Simulation summary

Within RPBE//rev-vdW-DF2, splitting of RuO(CH2CHCHCH2)* into co-products RuO* and CH2CHCHCH2* on the (10-15) face of ruthenium (remark: this method puts whole depositions too far uphill; a bond is so stretched that an adsorbate may be little more than its pieces) is found to have a reaction energy (each species adsorbed separately) of -0.66 eV.
Within RPBE//rev-vdW-DF2, the reaction Al(Cp)* → Al* + (Cp)* on Al/Ni-terminated NiAl(110) (remark: this method puts whole depositions too far uphill) is found to have a reaction energy (each species adsorbed separately) of 1.91 eV.
the ligand dissociation step Ir(acac)2* → Ir(acac)* + acac* over Ir(111) (acac: acetylacetonate) was studied in r²SCAN+rVV10//rev-vdW-DF2 (remark: this method puts whole depositions too far uphill), where its reaction energy (each species adsorbed separately) equals -0.15 eV.
Within r²SCAN+rVV10, the reaction H* + H* → H2(g) (recombinative desorption; both atoms leave one Ge atom) with both atoms from the first of two neighbouring top atoms that aren't dimerised (GeH-H and GeH-H) on H-covered Si(001)-2×1, with its top layer of Ge (in-plane supercell area 2.36 nm²) (remark: not checked against measurements) is found to have a reaction energy (to the separated products) of 0.94 eV and a reaction energy (to the adsorbed products, before desorption) of 1.16 eV.
Within rev-vdW-DF2//r²SCAN+rVV10, the reaction EtSH → SEt* + H* (by S-H scission, opening one of the surface's Si-O bonds; EtSH = ethanethiol) on a-SiO2 (4.1 OH/nm²) (in-plane cell area 1.45 nm²) (remark: not checked against measurements; one patch of a glass that a learned potential made; the slab has a lower form) is found to have a reaction energy (from the separated reactants to the adsorbed products) of 0.04 eV.
CHCHC* → CCHC* + H* on Rh(111) precovered with 2.0 CN/nm² (slab cell with a surface area of 1.01 nm²) was studied in r²SCAN+rVV10//rev-vdW-DF2 (remark: not checked against measurements; the slab's lower magnetic state isn't used), where its reaction energy (each species adsorbed separately) equals 0.40 eV.
Within optB88-vdW//rev-vdW-DF2, the reaction CHC(C)OH* → CHC(C)O* + H* on Cu(111) (remark: not checked against measurements) is found to have a reaction energy (each species adsorbed separately) of 0.75 eV.
the elementary step Cu(CH3CH(CH2)NC(CH3)NCH(CH3)CH3)* ⟶ Cu* + CH3CH(CH2)NC(CH3)NCH(CH3)CH3* on Al-terminated θ-phase CuAl2(001) was studied in r²SCAN+rVV10//rev-vdW-DF2 (remark: this method puts whole depositions too far uphill; the surface itself rearranges), where its reaction energy (each species adsorbed separately) equals -0.15 eV.